Computed values

RPBE gives the bcc Mo/C49 HfSi₂ interface with Mo(110) ∥ HfSi₂(001) as the contact planes (listed from the bottom up, matched at 12:3 surface cells, strained by up to 2.9%, each crystal's close-packed rows turned from the last one's by 17°) (remark: the same calculation in r2SCAN missed its lab check; an idealized interface) a Wad of the Mo/HfSi₂ interface with Mo below of 3.11 J/m2.

HSE06 on r2SCAN geometries gives a Zn atom (neighbours O at 1.97, 2.08 and 2.09 Å; H at 1.56 Å; nearest metal Ga at 2.97 Å; 1.56 Å from the defect) at interstitial H (charge -1; as H on metal; nearest metals Zn at 1.6 Å, Ga at 2.4 Å, Zn at 2.8 Å, Zn at 2.9 Å and Zn at 3.0 Å) in amorphous indium gallium zinc oxide with an atomic ratio of In:Ga:Zn = 1:3:6 (remark: such values missed their lab check; a learned potential made the glass; usually not the lowest form at this charge) a ⁶⁷Zn quadrupole coupling C_Q (eQV_zz/h) of 28.7 MHz and a quadrupolar asymmetry parameter ηQ of 0.83.

r2SCAN on HSE06 geometries gives Li on Zn's site next to N on O's site in InGaZnO4 in P2/m (Ga and Zn ordered in rows, charge +3, spin 1/2, on the O site with 2 Ga and 2 Zn at a mean 1.99 Å, about C1 symmetry) a combined contribution of all gallium atoms to the net spin magnetisation of 0.02 electrons, a combined contribution of all indium atoms to the net spin magnetisation of 0.01 electrons, a combined contribution of all lithium atoms to the net spin magnetisation of 0.02 electrons, a combined contribution of all nitrogen atoms to the net spin magnetisation of 0.60 electrons, a combined contribution of all oxygen atoms to the net spin magnetisation of 0.34 electrons and a combined contribution of all zinc atoms to the net spin magnetisation of 0.00 electrons.

optB88-vdW//rev-vdW-DF2 gives the surface reaction SiI₂N(C(CH₃)(NCH(CH₃)₂))(CH(CH₃)₂)(ads) → iPr-amd(ads) + SiI₂(ads) on CoSi₂(111) with Si termination (iPr-amd: N,N'-diisopropylacetamidinate) (remark: the same calculation in rev-vdW-DF2 missed its lab check) an activation barrier relative to the adsorbed reactant of 0.90 eV.

r2SCAN+rVV10 predicts that the 4-formula-unit perovskite SrTiO₃ cell containing 2 Nb in place of Ti and 1 vacant Sr site (lowest arrangement found, stress-free, space group C2) (remark: not checked against measurements) has an average Sr bond length of 2.737 Å, a minimum Sr bond distance d_min of 2.610 Å, an effective coordination number (ECoN) of Sr of 11.4, a Δr_max(Sr) from the ideal site of 0.08 Å, an average Ti bond length of 1.946 Å and a minimum Ti bond distance d_min of 1.869 Å.

r2SCAN+rVV10 predicts that SiMeCl3 adsorbed on hydroxylated monoclinic ZrO2(-111), with 4.5 bridging OH per nm² (coverage 0.75 per nm², reacted: split into SiCH3Cl2 (on O and Zr) and Cl (on Zr), 1 Si-Cl bond opened) (remark: not checked against measurements; other products may be lower) has an adsorption energy of the reacted state relative to the gas-phase molecule (negative if exothermic) of -2.42 eV.

RPBE predicts that atomic Al adsorbed on the Al-terminated (101) surface of Al₃Ti (Strukturbericht D0_22) (ideal cut, lowest-energy termination) (remark: the same calculation in r2SCAN missed its lab check on pure metals' adatoms; uses lower magnetic states in which it wasn't relaxed) has a hopping barrier along [010] of 0.32 eV, a diffusion activation energy Q = E_f + Em along [010], stoichiometric crystal at 300 °C of 0.93 eV, a migration energy barrier transverse to [010] of 0.32 eV and an activation energy for diffusion perpendicular to [010] (formation + migration), stoichiometric crystal at 300 °C of 0.93 eV.

HSE06 gives Zn in an interstitial position in zinc blende SiGe (an ordered alloy, in its lowest form at each charge) (remark: not checked against measurements) a ΔE^f (q = 0, hydrostatic, ΔV/V0 = -1.5%) of 112 meV, a ΔE^f (q = 0, hydrostatic, ΔV/V0 = +1.5%) of -110 meV, a formation energy at -2% (001) biaxial strain relative to the unstrained crystal, q = 0 of 166 meV, a formation energy at +2% (001) biaxial strain relative to the unstrained crystal, q = 0 of -217 meV, a change in defect formation energy at -1% strain under uniaxial stress along [110], charge state 0 of 41 meV and a change in defect formation energy at +1% strain under uniaxial stress along [110], charge state 0 of -52 meV.